- R-3m Bi(0001) on P-4m2 Si3Ge(110) [diamond structure (100)]: r2SCAN+rVV10 shortest interatomic distance across the interface 2.66 Å, dipole potential step across the interface -0.21 eV
- TiPtGe(110) on a cubic CsPbBr<sub>3</sub>(110) substrate: r2SCAN+rVV10 with HSE06 band edges valence-band edge of TiPtGe above that of CsPbBr<sub>3</sub> -0.40 eV
- H in an interstitial site at the interface between PtSi(001) and the Si(001) substrate, impurity sheet density 0.84×10¹⁴ cm⁻²: HSE (remark: another sort of site lies lower; an idealized interface; the same calculation in r2SCAN failed its lab check) energy difference, interstitial in the Si interior minus principal interface site 1.53 eV, E<sub>rel</sub> of the interface interstitial vs. the main interface site 0.00 eV, E<sub>rel</sub> of an interstitial in the PtSi interior vs. the main interface site 1.49 eV
- InNbO<sub>4</sub>(010) covered by YNi<sub>2</sub>(100): r2SCAN+rVV10 (remark: this method failed a lab check: work of separation) ideal work of separation (W<sub>sep</sub>) 2.63 J/m²
- PrScO<sub>3</sub>(100) covered by AgInS<sub>2</sub>(110): r2SCAN+rVV10 ideal work of separation (W<sub>sep</sub>) 1.13 J/m², shortest interatomic distance across the interface 2.13 Å, dipole potential step across the interface 0.90 eV
- amorphous P0.9Hf0.1O2.45 on Ge: dielectric-dependent PBE0 (remark: a learned potential made the glass; this method failed its lab check) computed forbidden gap width of the dielectric 9.157 eV
- amorphous Zn0.8Zr0.2O1.2 on GaN: r2SCAN with hybrid band edges (remark: a learned potential made the glass) valence band offset (barrier for holes) 0.669 eV
- Si(001)–Pt<sub>2</sub>Ga<sub>3</sub> interface: r²SCAN interface energy 0.57 J/m²
- Ga(111) on cubic GeTe(110): r2SCAN+rVV10 with HSE06 band edges (remark: this method failed a lab check: a barrier's change between two metals on one substrate) n-SBH 0.29 eV, p-SBH -0.01 eV
- film of Ta<sub>3</sub>W on a-HfSiO<sub>4</sub>: r²SCAN (remark: a learned potential made the glass) Φ<sub>m</sub>,vac (separated metal slab) 3.901 eV, unrelaxed interfacial separation energy per unit area 2.202 J/m²
- TiC(111)/4H-SiC(000-1) contact with interfacial Sb_Si substitution, impurity sheet density 3.05×10¹⁴ cm⁻²: r²SCAN (remark: a nearly equal site gives another shift; the Fermi level reaches a band edge; an idealized interface; this method failed its lab check on Si and Ge) dopant-induced shift of the electron Schottky barrier -0.72 eV
- Si(111)–TiSi<sub>2</sub> interface, with segregated Sc: r²SCAN interface energy 0.92 J/m²
- film of IrNi on a-SiO<sub>2</sub>: r²SCAN (remark: a learned potential made the glass) WF_eff 4.606 eV, Φ<sub>m</sub>,vac (separated metal slab) 4.793 eV, unrelaxed interfacial separation energy per unit area 0.729 J/m²
- Re2P on β-Ga2O3(100): r²SCAN interface energy 2.23 J/m²
- CdZnTe<sub>2</sub>(100) [zincblende (110)] covered by NbB<sub>2</sub>(10-11): r2SCAN+rVV10 (remark: this method failed a lab check: work of separation) ideal work of separation (W<sub>sep</sub>) 0.98 J/m²
- I4̄2m Cu₂ZnGeS₄ (110)/Pnma LaGaO₃ (001) junction: r2SCAN+rVV10 with HSE06 band edges valence-band edge of Cu<sub>2</sub>ZnGeS<sub>4</sub> above that of LaGaO<sub>3</sub> 2.78 eV, conduction-band edge of Cu<sub>2</sub>ZnGeS<sub>4</sub> above that of LaGaO<sub>3</sub> -1.06 eV
- CuAu(101) on In2O3(0001) (corundum structure): r2SCAN+rVV10 with HSE06 band edges n-SBH 0.08 eV
- Ge(111)–Ga interface: r²SCAN interface energy 0.56 J/m²
- WN(0001) covered by SiO<sub>2</sub>(101) [P4<sub>1</sub>2<sub>1</sub>2]: r2SCAN+rVV10 (remark: an idealized interface; this method failed its lab check) inverse interfacial capacitance density including ionic relaxation -1.4 m²/F, ΔEOT in the static (relaxed-ion) limit -0.5 Å
- Fe<sub>3</sub>Al(110) on BaPdS<sub>2</sub>(110): r2SCAN+rVV10 with HSE06 band edges (remark: this method failed a lab check: a barrier's change between two metals on one substrate) n-SBH 0.04 eV, p-SBH 1.16 eV
- AgMg(110) on top of V<sub>2</sub>C(111): r2SCAN+rVV10 separation work 2.38 J/m², metal–substrate work of adhesion W<sub>a</sub> (not exceeding 2σ_metal) 2.18 J/m², Young's contact angle 0 deg, equilibrium interface separation d<sub>eq</sub> 1.63 Å
- AlAs(110)–YCu<sub>5</sub> interface: r²SCAN interface energy 0.45 J/m²
- SnSe<sub>2</sub>/HfNCl bilayer: r2SCAN+rVV10 with HSE06 band edges (remark: this method failed a lab check: barrier for holes) valence-band edge of HfNCl above that of SnSe<sub>2</sub> -0.957 eV
- TiRu(100) on RbN<sub>3</sub>(001): r2SCAN+rVV10 with HSE06 band edges (remark: this method failed a lab check: a barrier's change between two metals on one substrate) n-SBH 2.46 eV, p-SBH 3.10 eV
- PbHfO<sub>3</sub>/KTa<sub>0.25</sub>Nb<sub>0.75</sub>O<sub>3</sub> heterojunction on a (001) PbHfO<sub>3</sub> substrate: a dielectric-dependent hybrid + spin-orbit coupling (remark: this method failed a lab check: barrier for electrons) conduction-band edge of KTa<sub>0.25</sub>Nb<sub>0.75</sub>O<sub>3</sub> above that of PbHfO<sub>3</sub> -1.119 eV
- film of MgZr on a-ZrO<sub>2</sub>: r²SCAN (remark: a learned potential made the glass) Φ<sub>m</sub>,vac (separated metal slab) 3.485 eV, unrelaxed interfacial separation energy per unit area 2.634 J/m²
- film of crystalline PtTa on a-HfSiO<sub>4</sub>, with 4.5 interfacial O atoms per nm²: r2SCAN with HSE06 band edges (remark: a learned potential made the glass; doubtful) p-SBH 3.654 eV
- BaS(100) covered by NiAs(10-10): r2SCAN+rVV10 shortest interatomic distance across the interface 2.44 Å, dipole potential step across the interface 1.63 eV
- Bi<sub>2</sub>GeO<sub>5</sub>(110) covered by Ru<sub>4</sub>Si<sub>3</sub>(001): r2SCAN+rVV10 (remark: this method failed a lab check: work of separation) ideal work of separation (W<sub>sep</sub>) 1.87 J/m²
- diamond(001)–ZrIr<sub>2</sub> interface: r²SCAN interface energy 3.86 J/m²
- InSe(0001) [P-6m2] covered by MnIr(110): r2SCAN+rVV10 shortest interatomic distance across the interface 2.47 Å, dipole potential step across the interface 0.24 eV
- Y(0001) on top of GaN(10−10): r2SCAN+rVV10 (remark: this method failed its lab check) separation work 3.04 J/m², metal–substrate work of adhesion W<sub>a</sub> (not exceeding 2σ_metal) 2.42 J/m², Young's contact angle 0 deg